First-principles data

Q: What does PET-OMat-S (machine-learned potential) give for ZrHfN2 (space group Pmmn)?
A: The atomic volume is 11.9 Å³/atom.

Q: What does rev-vdW-DF2 give for Ge$_2$Si (space group P3m1) (biaxial ε$_∥$ = +4.5%, (0001) plane)?
A: The energy relative to the unstrained structure is 41.78 meV/atom and the ⟨σ$_∥$⟩ (tension positive) is 5.908 GPa.

Q: What does DFT (PBEsol) give for LaYO3 (space group P3m1)?
A: The enthalpy of formation is -3.56 eV atom⁻¹.

Task: estimate the PET-OMat-S (machine-learned potential) result for the lanthanum palladium nickel oxide La$_4$PdNiO$_8$ (space group C2/m) (remark: not the ground state).
Answer: atomic volume 15.3 Å³/atom